DFT results

[OFR2] Sr₂RuFeSe₆ in C2/m (remark: not the ground state): net magnetization = 0.38 μB per atom
[rVV10] Ti₂ZrMoSe₈ in C2/m, -1.5% (100) biaxial strain: net magnetization = 0.11 μB per atom
[LDA] hexagonal close-packed nickel, biaxially strained by -3% in the (10-10) plane, cell otherwise fixed: net magnetization = 0.57 μB per atom [experiment: unstrained Ni (Fm-3m): saturation moment per atom 0.6 μB (bulk)]
[GGA-PBEsol] Heusler Co₂MnGa in Fm-3m, ε_[110] = -2.4%, uniaxial: net magnetization = 1.02 μB per atom [experiment: unstrained Co2MnGa (cubic Heusler, Fm-3m): saturation moment per atom 1.01 μB]
[optB88-vdW] MnV₂S₆ in C2/m: net magnetization = 0.09 μB per atom
[HSE06] χ-WCo₃, -2.4% (0001) biaxial strain: net magnetization = 0.63 μB per atom
[GGA-PBEsol] iridium tetrafluoride (IrF₄) in Fdd2, -0.5% (100) biaxial strain: net magnetization = 0.20 μB per atom
[PBEsol+SOC] BaMoF₆ in R-3: net magnetization = 0.25 μB per atom